* La2Co2O5 (Pnma), transition: Néel: r2SCAN+U fit to orders, Monte Carlo Néel temperature by the fit to orders 173 K
* BaMnZnP2 (P42/mmc), transition: Néel: r2SCAN fit to orders, Monte Carlo Néel temperature by the fit to orders 636 K
* CoIBr (I2_12_12_1, orthorhombic), transition: Néel: r2SCAN+U fit to orders, Monte Carlo Néel temperature by the fit to orders 65 K
* VPS3 (Cmc21), transition: Néel: r2SCAN fit to orders, Monte Carlo Néel temperature by the fit to orders 364 K
* MnSnO3(OH) (Cc, monoclinic), transition: Néel: r2SCAN+rVV10 fit to orders, Monte Carlo Néel temperature by the fit to orders 36 K
* Co2PtS3 (P-4m2, tetragonal): r2SCAN+rVV10 fit to orders, Monte Carlo Néel temperature by the fit to orders 290 K
* CsCoFeO4 (C2): r2SCAN+U fit to orders, Monte Carlo Néel temperature by the fit to orders 1234 K
* MnO (P6_3/mmc, hexagonal), transition: Néel: r2SCAN+U fit to orders, Monte Carlo Néel temperature by the fit to orders 150 K [lab value: MnO (rocksalt, Fm-3m): Néel temperature 118 K (both powder and single crystal, magnetometry and neutron diffraction)]
* Cr2CCl2 (P-3m1, trigonal), transition: Néel: r2SCAN+rVV10 fit to orders, Monte Carlo Néel temperature by the fit to orders 1539 K
* RbFeF4 (P4/mbm): r2SCAN+U fit to orders, Monte Carlo Néel temperature by the fit to orders 183 K [lab value: RbFeF4 (phase not stated): Néel temperature 133 K (single crystal, Mössbauer spectroscopy)]
* CdCl2-type CoCl2: r2SCAN+U fit to orders, Monte Carlo Néel temperature by the fit to orders 16 K [lab value: Néel temperature 25 K (hexagonal layered)]
* TiVCl4 (P2/c, monoclinic), transition: Néel: r2SCAN+U+rVV10 fit to orders, Monte Carlo Néel temperature by the fit to orders 241 K
* rutile MnF2, transition: Néel: r2SCAN+rVV10 fit to orders, Monte Carlo Néel temperature by the fit to orders 101 K [lab value: Néel temperature 67.3 K (polycrystal, heat capacity)]
* Sr3Fe2SiO8 (Pmc2_1, orthorhombic), transition: Néel: r2SCAN+U fit to orders, Monte Carlo Néel temperature by the fit to orders 516 K
* AgMnCl3 (Pm-3m, cubic): r2SCAN+U fit to orders, Monte Carlo Néel temperature by the fit to orders 148 K
* Sr2NiPoO6 (P2_1/c, monoclinic), transition: Néel: r2SCAN+U fit to orders, Monte Carlo Néel temperature by the fit to orders 63 K